Calculated properties

- rutile-structured TiO$_2$ with Ti-site Ge substitution (3 in 8 f.u.), single quasirandom supercell with C2/m symmetry at zero stress: r2SCAN+rVV10 (remark: not checked against measurements) effective co-ordination number of germanium 6, maximum displacement d$_{max}$ of Ge from its ideal site 0.04 angstrom, maximum displacement d$_{max}$ of O from its ideal site 0.08 angstrom
- a-InGaZnO (In:Ga:Zn = 1:3:2), O atom (bonded to 2 Ga and 1 Zn at 1.83 to 2.06 Å), sample 3, generated by quenching, no defect introduced: HSE06 on r2SCAN geometries (remark: such values missed their lab check; a learned potential made the glass) ¹⁷O NMR quadrupolar coupling parameter C_Q 4.29 MHz
- an isolated pair of neutral C and Ge atoms, lowest electronic state found, relative to the separate atoms: scalar-relativistic ωB97M-V (remark: not checked against measurements) interatomic potential energy U(r) at r = 1.5 Å -1.804 eV
- reduced-density amorphous InGaZnO$_4$ (ρ = 4.75 g cm⁻³), O atom (neighbours Zn at 1.84 Å (which has 4 O), In at 2.04 Å (5 O), In at 2.05 Å (5 O)), melt-quench model no. 1, without defects, 1 eV smearing, energy calibration from the experimental ZnO peak position: r2SCAN with a full core hole (remark: not checked against measurements; a learned potential made the glass) O K-edge XAS peak cross-section (1st of 5 peaks) 0.85 Mb, O K-edge XAS intensity at the top of peak 2 of 5 (as a cross section) 0.73 Mb, O K-edge absorption cross section at the 3rd of 5 peaks 0.61 Mb, photoabsorption cross-section σ at O K-edge peak 4 of 5 0.63 Mb, photoabsorption cross-section σ at O K-edge peak 5 of 5 0.47 Mb
- MoSi$_2$ (moly disilicide) (I4/mmm, #139), off-center O on the Mo site: DFT-PBEsol (remark: not checked against measurements) E$_f$ − E$_f$,min for O sites, Mo-rich limit bounded by zero native defect formation energy 3.78 eV, E$_f$ − E$_f$,min for O sites, Si-rich limit bounded by zero native defect formation energy 0.00 eV, E$_f$ − E$_f$,min for O sites at mid-range chemical potentials 0.00 eV
- an O vacancy near the interface of Si4O5N2 on Si(001), 0.3 Å into the amorphous Si4O5N2 from interface 1, total charge 0, reaction: Si-Si + H2 → Si-H + H-Si: r2SCAN + transition-state theory with a kT/h prefactor (remark: one path at one site in one model; not checked against measurements) common logarithm of the forward rate coefficient in s⁻¹, with zero-point correction, at 125 °C -4.6, common logarithm of the forward rate coefficient in s⁻¹, with zero-point correction, at 400 °C 2.8, log10 k$_r$ (s⁻¹, ZPE-corrected, T = 125 °C) -13.9, log10 k$_r$ (s⁻¹, ZPE-corrected, T = 400 °C) -2.7
- AlHMe2 adsorbed on Ru(0001), with a quarter layer of O in hcp hollows (2×2), coverage 0.99 per nm², intact: rev-vdW-DF2 (remark: not checked against measurements; partly dissociated, with a bond stretched by over 18%; counts from the monomer, though the vapour can be largely dimers; at best metastable, as a reacted form is lower in r2SCAN+rVV10) adsorption energy, defined as E(adsorbate/surface) − E(surface) − E(free adsorbate) -2.53 eV
- α-cristobalite SiO$_2$(101) with 4.9 Q³ silanols/nm², O atom (in C6H19BHfN3O2; bonded to H and B; accepting an H bond from O) of the adsorbed product of the step B-O-H* + Hf(NMe2)4 → B-O-Hf(NMe2)3* + HNMe2 (earlier: BCl3 binds at O-H and loses Cl as HCl, then H2O replaces the grafted group's Cl with OH, releasing HCl (twice)), areal coverage of 0.61 per square nanometer: PBEsol ΔSCF on r2SCAN+rVV10 geometries (remark: not checked against measurements; the product may have lower forms) O 1s binding energy shift relative to O bonded to 2 H in gas-phase H$_2$O -1.08 eV
- CH$_3$CH(CH$_3$)NCHCHNC(CH$_2$)CH$_3$* dissociation into CH$_3$CH(CH$_3$)NCHCHN* and CH$_3$CCH$_2$* on the Ni/Si-terminated NiSi(111) surface: RPBE//rev-vdW-DF2 (remark: not checked against measurements) reaction energy with each species adsorbed separately -0.45 eV
- gaseous TeO(OH), name: hydroxooxotellurium: CCSD(T)//ωB97X-D3(BJ) (remark: not checked against measurements) vertical ionization energy 8.62 eV, adiabatic ionization energy (AIE) 8.60 eV, vertical electron affinity EA_v 1.41 eV, electron affinity (adiabatic) 1.71 eV, anion VDE 1.82 eV
- amorphous gallium-zinc oxide (5:1 Ga:Zn), O atom (bonded to 3 Ga; 3.57 Å from the defect) at an O vacancy holding one H (charge -1; as H on metal; the missing O was bonded to 2 Ga and 1 Zn; nearest metals Ga at 1.2 Å, Ga at 1.8 Å, Zn at 2.5 Å, Ga at 3.3 Å and Ga at 3.3 Å): DFT-r2SCAN (remark: not checked against measurements; a learned potential made the glass; metals trap two of the electrons, and in HSE06 such forms are almost never as stable as charge +1; without the cell's charged background, about 0.2 eV higher per unit of positive charge; with the core hole its sign may differ) O 1s XPS binding energy shift (initial-state approximation) referenced to the mean of all O sites in the defect-free film -0.19 eV, initial-state contribution to the O 1s binding energy shift, referenced to the same atom with no defect present -0.07 eV
- Y adatom on a free-standing 1H-WS$_2$ monolayer with two neighbouring V_S2 column vacancies, top and bottom S missing in each: rev-vdW-DF2 on r2SCAN+rVV10 geometries (remark: the same calculation in r2SCAN+rVV10 missed its lab check) energy of the transition state for crossing the sheet, with the free atom as zero -1.49 eV, energy at the top of the pass-through path measured from the adatom state on the pristine monolayer 0.43 eV
- Zr$_3$O (R32, #155), r2SCAN lattice parameters and atomic positions: PBEsol + Boltzmann transport with a constant relaxation time (remark: the same calculation in r2SCAN missed its lab check on Hall coefficients for a constant mean free path; so anisotropic that a polycrystal's value can lie far from the mean) 295 K ordinary Hall coeff. (low field, B along a, − for electrons, + for holes) -4.18 ×10⁻¹⁰ m³/C, ordinary Hall resistivity per unit field ρ$_H$/B at 295 K for weak B along c (negative for electron-like conduction) 9.50 ×10⁻¹⁰ m³/C, direction-averaged initial slope dρ_H/dB of the ordinary Hall resistivity at 295 K (negative if electron-like) 0.376 ×10⁻¹⁰ m³/C
- gaseous InH(OH)2, name: hydridodihydroxoindium: CCSD(T)//ωB97X-D3(BJ) (remark: not checked against measurements) vertical ionization energy 11.02 eV, adiabatic ionisation energy to the rearranged cation 7.49 eV, electron affinity (adiabatic) 0.84 eV, anion VDE 1.80 eV
- the reaction cyclo[CH(SiI)CHCHCHCH]* → cyclo[CH(Si)CHCHCHCH]* + I* on Si-terminated IrSi(011) (axes b < a < c): harmonic transition-state theory on optB88-vdW//rev-vdW-DF2 (remark: the same calculation in rev-vdW-DF2 missed its lab check on barriers) log10 of the forward rate constant in s⁻¹ at 200 °C 9.0, log10 of the forward rate constant in s⁻¹ at 300 °C 9.7, log10 of the forward rate constant in s⁻¹ at 400 °C 10.2, log10(k$_{rev}$/s⁻¹) at 300 °C, per site at unit coverages 9.1
- NiAl(110) (CsCl structure) capped with a thin layer of melt-quenched Ta, layer atom density 26 per nm², sample mean (N = 2), simulation cell area 93 Å²: r2SCAN + Boltzmann transport (remark: this method missed its lab check on pure metals; a learned potential made the layer; so thin a layer can crystallize, which makes the result depend on the cell) fraction of drift momentum lost in surface scattering, 1 - p (0 if specular) 0.662, excess resistivity × film thickness per surface, thick-film limit, mean over current directions 9.16 μΩ cm nm, one surface's contribution to (ρ − ρ$_0$)d in a thick film with current along [001] 5.47 μΩ cm nm, one surface's contribution to (ρ − ρ$_0$)d in a thick film with current along [1$\bar{1}$0] 12.88 μΩ cm nm